Calculated properties

r2SCAN run on orthorhombic Rb2Zn2F7 in Cmmm, No. 65 finished: Bader partial charge averaged over Rb sites = 0.92 e, Bader partial charge averaged over Zn sites = 1.62 e, Bader partial charge averaged over F sites = -0.73 e
r2SCAN run on La2Pt4AuGa3 in P-4m2 finished: minimum Pt–Ga interatomic distance = 2.48 Å, minimum Pt–Au interatomic distance = 2.75 Å, minimum La–Pt interatomic distance = 3.11 Å
r2SCAN+U+rVV10 run on monoclinic CrO(AsO4) in P21/c, No. 14 finished: formation energy relative to the convex hull = 55 meV atom⁻¹, ρ = 4.41 g/cm^3
r2SCAN + SOC run on tetragonal Ca3SnTe4 in P4/mmm, No. 123 finished: spin-orbit-induced spin splitting in the valence band = 0.00 meV, valence-band spin-splitting strength α_v = 0.00 eV Å, spin splitting Δ_CB = 0.00 meV, conduction-band spin-splitting coefficient α = 0.00 eV Å